Q: What does r²SCAN give for Co2NiAl3 in P4/mmm?
A: The ε_2 at 0.5 eV excluding the intraband (Drude) term is 61, the ε_2 at 0.75 eV excluding the intraband (Drude) term is 26, the ε_2 at 1 eV excluding the intraband (Drude) term is 20, the ε_2 at 1.25 eV excluding the intraband (Drude) term is 15, the ε_2 at 1.5 eV excluding the intraband (Drude) term is 13 and the ε_2 at 2 eV excluding the intraband (Drude) term is 13.